Computed values

r2SCAN meta-GGA run on CsKClI (R3m) finished: ω_max(Γ) of the simulation cell = 121.2 cm^-1
DFT (PBEsol) run on tetragonal V3Mn2Fe (#123) finished: net spin moment = 0.06 μB per atom
PBEsol+DMFT run on T′-La2CuO4 (I4/mmm), +3% biaxial strain in the (110) plane, other dimensions held (remark: doubtful: the run may have ended in a false, metastable or unconverged electronic or spin state) finished: largest paramagnetic-state d-shell local moment at long times = 0.092 μ_B, largest instantaneous d-shell magnetic moment = 0.660 μ_B, quasi-particle mass in units of the bare band mass = 1.183
MS1 run on cubic MgTiRhIn (#216) finished: electron effective mass = 1.21 m₀
r2SCAN-L run on tetragonal SrAg2GaSi (#107) finished: density of states N(E) averaged over approximately E_F ± 0.2 eV = 0.378 states/eV per atom
DFT (PBEsol) run on atokite (Pd3Sn) finished: longitudinal wave velocity of the polycrystalline aggregate = 4.824 km s⁻¹, transverse acoustic velocity v_T in polycrystalline form = 2.416 km s⁻¹, θ_D from elastic constants = 322.2 K
HSE06 hybrid DFT run on orthorhombic HfSeH2 (#31), under uniaxial strain of -2% in the [100] direction finished: theoretical electronic band gap = 0.70 eV
HSE06 hybrid DFT run on CdPbGeO4 (Pmc21), on the lattice of CdSnGeO4 (remark: doubtful: this method may have relaxed the cell to another structure than the given one) finished: theoretical electronic band gap = 0.90 eV